First-principles data

clean Rh(111) surface, N atom (bonded to 2 C and Zr, and to Rh of the surface; one of 3 alike) of intact adsorbed ZrCp(NMe2)3, θ = 1.01 nm⁻² by r2SCAN ΔSCF on r2SCAN+rVV10 geometries (remark: not checked against measurements) -> core-level N 1s binding-energy shift (relative to N bonded to 2 C and Zr in gaseous ZrCp(NMe2)3, a mean over 3 such atoms, after adding the adsorbate-free surface's work function) 1.08 eV, initial-state part of the N 1s shift (relative to N bonded to 2 C and Zr in gaseous ZrCp(NMe2)3, a mean over 3 such atoms, after adding the adsorbate-free surface's work function) 3.36 eV, final-state (screening) part of the N 1s shift (relative to N bonded to 2 C and Zr in gaseous ZrCp(NMe2)3, a mean over 3 such atoms, after adding the adsorbate-free surface's work function) -2.28 eV
bare β-Ga2O3(010), N atom (bonded to 2 C and Hf, and to Ga of the surface; N-C 1.47 to 1.48 Å, N-Hf 2.52 Å, N-surface Ga 1.94 Å; one of 2 alike) of intact adsorbed Hf(NMe2)4, coverage 0.73 per nm² by r2SCAN ΔSCF on r2SCAN+rVV10 geometries (remark: not checked against measurements; the surface is metastable, as it has a lower form; partly dissociated, with a bond stretched by over 18%; a bond of the surface opens) -> N 1s binding energy shift relative to N bonded to 2 C and one Hf in gas-phase TDMAH 1.45 eV, initial-state N 1s CLS vs N bonded to 2 C and Hf in Hf(NMe2)4(g) 2.54 eV, screening component of ΔEB(N 1s) vs. N bound to 2 C and Hf in TDMAH vapor -1.09 eV
bare monoclinic HfO2(001), N atom (bonded to H and 2 C, and to Hf of the surface) of intact adsorbed HNMe2, coverage 0.95 per nm² by r2SCAN ΔSCF on r2SCAN+rVV10 geometries (remark: not checked against measurements; the surface is metastable, as it has a lower form) -> ΔEB(N 1s) vs. gas-phase HNMe2 N bonded to H and 2 C 1.00 eV, initial-state part of the N 1s shift (relative to N bonded to H and 2 C in gaseous HNMe2) 2.64 eV, final-state (screening) part of the N 1s shift (relative to N bonded to H and 2 C in gaseous HNMe2) -1.64 eV
GaN, cadmium-vacancy pair (CdGa–VN), charge +2, atom: N with 3 Ga at 1.89 to 1.93 Å and 1 Cd at 2.14 Å, 2.1 Å from the defect by r2SCAN ΔSCF (remark: such values missed their lab check) -> N 1s core-level shift (CLS) referenced to the ideal bulk crystal 0.19 eV, initial-state component of the nitrogen 1s XPS chemical shift, referenced to the defect-free host 0.37 eV, ΔEB(N 1s) due to final-state effects (vs. the pristine host) -0.18 eV